{"compound": "Zr2HfGeO8", "space_group": "P-1", "system": "2/2 SL", "method": "PET-OMAD-S (machine-learned potential)", "average volume per atom [Å3/atom]": 10.9}
{"compound": "Sc4SbAsS2", "space_group": "R-3m", "system": "2/2 SL", "method": "vdW-DF2", "average DOS within approximately ±0.4 eV of the Fermi level [states/eV per atom]": 0.463}
{"compound": "W2CoNi", "space_group": "I4/mmm", "method": "SevenNet-l3i5 (machine-learned potential)", "elastic tensor component C44 [GPa]": 136.1, "maximum zone-centre vibrational frequency of the computational cell [cm^-1]": 249.4, "VRH Poisson's ratio": 0.381}
{"compound": "NbMo5", "space_group": "C2/m", "method": "DFT (r2SCAN)", "average volume per atom [Å3/atom]": 16.0}
{"compound": "NaLiTa2O6", "space_group": "R3", "system": "2 + 2 superlattice", "method": "WC", "remark": "doubtful: it includes the strain energy of another functional's geometry", "ΔEf [eV atom⁻¹]": -2.79}
{"compound": "LaCeCu2Si2", "space_group": "P-6m2", "system": "2/2 SL", "method": "DFT (PBEsol)", "ΔEf [eV atom⁻¹]": -0.58}
{"compound": "SrZn2Bi2", "space_group": "I4/mmm", "method": "DFT (r2SCAN)", "ΔEf [eV atom⁻¹]": -0.34}
{"compound": "VSe2H", "system": "two-dimensional structure, bilayer, 180° twist, Se on top of H", "method": "rVV10", "interlayer binding energy Eb of the two sheets [J m⁻²]": 0.403}
{"compound": "HfTi6In", "space_group": "P-6m2", "method": "PET-OMat-S (machine-learned potential)", "ΔEf [eV atom⁻¹]": -0.01}
{"compound": "Mg2SiAl2", "space_group": "P2/m", "method": "hybrid DFT (HSE06)", "average DOS within approximately ±0.4 eV of the Fermi level [states/eV per atom]": 0.324, "maximum zone-centre vibrational frequency of the computational cell [cm^-1]": 356.6}
{"compound": "IrCd2Sn2", "space_group": "P4/nbm", "system": "2/2 SL", "method": "DFT (r2SCAN)", "average volume per atom [Å3/atom]": 23.6}
{"compound": "Mg2Ga2S5", "system": "sheet, two layers, parallel, S over a deeper S", "method": "r2SCAN+D3(BJ)", "calculated direct band gap [eV]": 1.876}